We ran WC on a neutral Co interstitial in BaCoS2O8 [C2/m] (36-atom cell) and found that its total spin magnetic moment of the cell is 9.999 μB and its max. atomic spin moment ms is 2.285 μB.
When a nitrogen dopant on an oxygen site in CuSr2O2Cl [R-3m] (1 out of 8) is calculated with HSE06, the total spin magnetic moment of the cell is 1 μB and the max. atomic spin moment ms is 0.447 μB.
We ran r2SCAN on a neutral vacancy on the gallium sublattice in GaCoMo [I4mm] (27-atom host supercell) (remark: doubtful) and found that its total spin magnetic moment of the cell is 6.385 μB.
When a platinum dopant on an indium site in pyrochlore-type indium pyrosilicate (1 out of 8) is calculated with PBEsol, the total spin magnetic moment of the cell is 1 μB and the max. atomic spin moment ms is 0.478 μB.